Task: estimate the r2SCAN+rVV10 result for a C atom (in C2H4O2; bonded to 2 O and C, and to Si of the surface) of reacted acetic acid (inserted into a surface Si-Si bond) on F-terminated Si(100)-(2×1) (one F per dimer atom) (adsorbed at a surface density of 0.85 × 10¹⁴ per cm²) (remark: other products may be lower).
Answer: shortest bond length C-O 1.41 Å, longest bond length C-O 1.43 Å, bond length C-C 1.51 Å, bond length C-Si (to the surface) 1.93 Å and height above the adsorbate-free surface's top heavy atom 0.0 Å

Q: What does unimolecular rate theory on CCSD(T)//PBE0-D3(BJ) give for gaseous CH2CCH2 (10 Pa in a N2 background of 100 Pa) (remark: the same calculation in ωB97M-V missed its lab check on main-group rates; faster routes may be missing)?
A: The log10 of an upper bound on the total one-step unimolecular decomposition rate in s⁻¹ (100 °C) is -36.1, the log10 of an upper bound on the total one-step unimolecular decomposition rate in s⁻¹ (200 °C) is -25.1, the log10 of an upper bound on the total one-step unimolecular decomposition rate in s⁻¹ (300 °C) is -18.0 and the log10 of an upper bound on the total one-step unimolecular decomposition rate in s⁻¹ (400 °C) is -13.0.

Task: estimate the HSE06 (partly with r2SCAN force constants) + T-matrix and Boltzmann transport result for a Ti dopant on a C site in 4H-SiC (polytype 4H, h site, charge q = +2, relaxed off-site into a configuration resembling Ti_i–V_C, free-carrier scattering omitted, defect density 1e20/cm³, directional average) (remark: the same calculation in r2SCAN missed its lab check on dopants that give free carriers; the defect's scattering is probably a little low; from a small supercell, whose images affect the defect strongly).
Answer: lattice thermal conductivity at 300 K (free paths limited by boundaries to 20 nm) 21.0 W/(m K), lattice thermal conductivity at 300 K (free paths limited by boundaries to 100 nm) 39.0 W/(m K) and lattice thermal conductivity at 300 K (free paths limited by boundaries to 1000 nm) 68.4 W/(m K)

Task: estimate the DFT (r2SCAN) result for an In atom (neighbours O at 2.04, 2.18, 2.20, 2.24, 2.31 and 2.31 Å; nearest metal Zn at 3.18 Å; 5.31 Å from the defect) at an O vacancy (charge +1; the missing O was bonded to 1 In, 1 Ga and 1 Zn; nearest metals Ga at 1.9 Å, Zn at 2.3 Å, In at 2.6 Å, Zn at 3.0 Å and In at 3.5 Å) in amorphous phase of In-Ga-Zn-O with 4:2:3 cation stoichiometry (remark: not checked against measurements; a learned potential made the glass; it may ionize in a larger cell; this method's Ga and In couplings were 30 to 70% too small in two measured radicals; the isotropic part lacks core polarization; this form is never the stable one in HSE06).
Answer: isotropic ¹¹⁵In hyperfine coupling 86.8 MHz, principal ¹¹⁵In hyperfine value (smallest in size) 84.0 MHz, principal ¹¹⁵In hyperfine value (middle in size) 84.4 MHz and principal ¹¹⁵In hyperfine value (largest in size) 92.2 MHz

Q: What does PBE0-D3(BJ)//ωB97X-D3(BJ) give for the gas-phase dissociative ionization e⁻ + AgCp → Ag⁺ + Cp + 2 e⁻ (remark: not checked against measurements)?
A: The thermochemical threshold energy at 0 K is 9.06 eV.

Task: estimate the DFT (r2SCAN) result for near-interfacial V_O defect with one H atom added, a-Al2O3 on a-InGa3Zn2O8 (a-InGa3Zn2O8 side of interface 2, d = 0.8 Å) (remark: one site in one model; one charge is only metastable; the glass itself may hold the carrier; the passivant doesn't stay bonded at the defect; includes a wider rearrangement of the stack; the same calculation in HSE06 missed its lab check).
Answer: transition level above valence band of amorphous InGa3Zn2O8 (+3/+1) 2.27 eV

Q: What does LDA on r2SCAN+rVV10 geometries give for a self-supporting (001)-cut sheet of tetragonal anatase (I41/amd) TiO2 made up of 10 layers of cations (adsorbate-free) (remark: not checked against measurements; these methods wrongly put other TiO2 phases below rutile)?
A: The energy relative to the bulk rutile (P42/mnm) phase is 199.7 meV per cation and the energy of the crystal that it was cut from relative to the bulk rutile (P42/mnm) phase is -35.8 meV per cation.

Task: estimate the r2SCAN+rVV10 result for the band of the bend of CH bonded to three C (mixed with the motion of the slab's own bonds; 32 modes per cell) on H-passivated diamond(111) with a single H on each top-layer C (0.9 nm² surface cell) (remark: not checked against measurements).
Answer: infrared intensity (per cell, field normal to the surface) 0.0 km/mol